| Formula | Space group | System | Functional | Remark | Mean shielding of ²⁹Si [ppm] |
|---|---|---|---|---|---|
| Cu₂RbSiS₂F₃ | P-4, No. 81 | element: Si | DFT-PBEsol | with PBEsol standing in | 358 |
| Cu₄Si₅S₈ | I-4, No. 82 | - | DFT-PBEsol | with PBEsol standing in | 312 |